compound	system	method	remark	result
(2×1)-O/Mo(110) with 1/2 ML of O at 3-fold sites	reaction aniline → NHPh* + H* (by N-H scission, with the H going to the surface's O), 1.12 nm² cell	RPBE//r2SCAN+rVV10	not checked against measurements	reaction energy from the separated reactants to the adsorbed products, with the surface annealed 0.65 eV
wurtzite Zn0.67Mg0.33O:La with 8.33% cation-site substitution and 4.17% of cation sites vacant for charge compensation	stress-free, one quasi-random Zn26Mg16La4O48 cell	HSE06	the same calculation in r2SCAN+rVV10 missed its lab check	high-frequency dielectric constant perpendicular to the c axis 3.37; electronic contribution-only relative permittivity ε_∞,33, 3 ∥ c 3.43
amorphous 2:1:1 indium-gallium-zinc oxide	Ga atom (neighbours O at 1.82, 1.88 and 1.88 Å; H at 1.64 Å; nearest metal Zn at 3.06 Å; 1.64 Å from the defect) at an O vacancy holding one H (charge +1; as H on metal; the missing O was bonded to 1 In, 1 Ga and 1 Zn; nearest metals Ga at 1.7 Å, Zn at 2.1 Å, In at 2.1 Å, In at 3.6 Å and In at 3.8 Å)	r2SCAN	such values missed their lab check; a learned potential made the glass	⁷¹Ga quadrupole coupling constant (C_Q) -12.3 MHz; quadrupolar asymmetry 0.43
amorphous 3:1:2 indium-gallium-zinc oxide	O atom (neighbours In at 2.11 Å (which has 4 O), In at 2.19 Å (6 O), In at 2.22 Å (6 O), In at 2.35 Å (6 O); 2.61 Å from the defect) at an O vacancy (charge +1; the missing O was bonded to 2 In and 1 Ga; nearest metals Ga at 1.7 Å, In at 2.2 Å, In at 2.4 Å, Ga at 3.2 Å and Zn at 3.4 Å)	LAK on r2SCAN geometries	not checked against measurements; a learned potential made the glass; it may ionize in a larger cell; this form is never the stable one in HSE06	A_iso(¹⁷O) -82.0 MHz; oxygen-17 principal hyperfine parameter A of smallest magnitude -66.0 MHz; ¹⁷O hyperfine coupling A_yy (intermediate-magnitude principal value) -67.0 MHz; principal value of A(¹⁷O) with the largest magnitude -114 MHz
SiF3I(a) → SiF2I(a) + F(a) step on the C49-TiSi2(021) slab terminated by Si (bulk cell with a < c < b)	-	harmonic transition-state theory on optB88-vdW//rev-vdW-DF2	the same calculation in rev-vdW-DF2 missed its lab check on barriers; the path may rise further; only an estimate, as no saddle converged	base-10 logarithm of the forward reaction rate constant in s⁻¹ at 200 °C 8.9; base-10 logarithm of the forward reaction rate constant in s⁻¹ at 300 °C 9.5; base-10 logarithm of the forward reaction rate constant in s⁻¹ at 400 °C 9.8; log10 of the reactive sticking probability at 300 °C -3.6
beta-silicon nitride	P replacing Si (P_Si)	HSE06	this method missed its lab check	highest stable charge state 1 e; lowest thermodynamically stable charge state -3 e
amorphous In-Ga-Zn oxide (In:Ga:Zn = 3:1:1)	O atom (neighbours Ga at 1.86 Å (which has 4 O), In at 2.12 Å (5 O), In at 2.37 Å (6 O); 2.2 Å from the defect) at an O vacancy (charge +2; the missing O was bonded to 2 In and 1 Ga; nearest metals Ga at 1.9 Å, In at 2.2 Å, In at 2.2 Å, In at 3.4 Å and In at 3.8 Å)	r2SCAN ΔSCF	not checked against measurements; a learned potential made the glass; includes a lasting rearrangement of the glass; without the cell's charged background, about 0.2 eV higher per unit of positive charge	O 1s chemical shift in binding energy, referenced to the average of all O sites in the defect-free film 0.10 eV
amorphous 2:3:1 indium-gallium-zinc oxide	In atom (with a share of the trapped electrons; neighbours O at 2.32, 2.38 and 2.38 Å; nearest metal In at 3.21 Å; 2.25 Å from the defect) at an O vacancy holding one H (charge -1; as H on metal; the missing O was bonded to 2 In and 1 Ga; nearest metals Ga at 1.8 Å, In at 2.2 Å, In at 2.2 Å, Ga at 3.4 Å and In at 3.5 Å)	r2SCAN ΔSCF	not checked against measurements; a learned potential made the glass; it may ionize in a larger cell; metals trap two of the electrons, and in HSE06 such forms are almost never as stable as charge +1; includes a lasting rearrangement of the glass; without the cell's charged background, about 0.2 eV higher per unit of positive charge	In 3d chemical shift in binding energy, referenced to the average of all In sites in the defect-free film -0.70 eV
the reaction Al(N(CH3)2)3* + TiCpCl3* → Al(N(CH3)2)3Cl* + TiCpCl2* on Al-terminated Al3Ti(110)	-	RPBE//rev-vdW-DF2	this method puts whole depositions too far uphill	Δ_rE for separately adsorbed species -0.07 eV
first intermediate in the aqueous cleavage of the Ge-Ge bond of GeH(GeH3)(OH)-GeH3 (a cluster model of germanium) by OH⁻	3 further explicit waters, etchant at 1 mol/L, associative path; at this point: adduct	ωB97M-V/SMD//B3LYP-D4	-	Wiberg index of the scissile Ge–Ge bond to the leaving group 0.95; IAO-derived charge of the germanium center 0.59 e; IAO-derived partial atomic charge on the Ge being displaced 0.22 e
amorphous In-Ga-Zn oxide (In:Ga:Zn = 4:1:1)	O atom (bonded to 4 In; 3.78 Å from the defect) at interstitial H (charge +1; as a hydroxyl; nearest metals In at 2.7 Å, In at 2.7 Å, In at 2.8 Å, In at 3.0 Å and In at 3.1 Å)	LAK on r2SCAN geometries	such values missed their lab check; a learned potential made the glass; the structure isn't a minimum in HSE06; includes a lasting rearrangement of the glass	electric quadrupole coupling constant C_Q of the O-17 nucleus -1.13 MHz
H-covered 4H-SiC(0001) with bilayer steps, apart from the reacting sites	reaction BH3(g) → BH2* + H* (dissociative adsorption; BH2 goes to the C atom and H to the Si atom) at an atom of a step's edge and the lower terrace's nearest (bare C and bare Si), 2.62 nm² cell	rev-vdW-DF2//r2SCAN+rVV10	not checked against measurements	energy of the product relative to the separated reactants -3.84 eV